Computed values

Ge1 I4 Si3 Te4 (space group P1) | LDA (remark: doubtful: it includes the strain energy of another functional's geometry) | ΔE_mix vs. C2/m SiTeI and C2/m GeTeI 1.849 meV atom⁻¹